DFT results

With r²SCAN with HSE06 band edges, we obtain for a missing zinc atom in monoclinic zinc pyroarsenate (C2/c, monoclinic) (Wyck. 8f, x/a = 0.18, y/b = 0.31, z/c = 0.71) an emission width at 300 K (electron capture at charge -1) of 0.75 eV.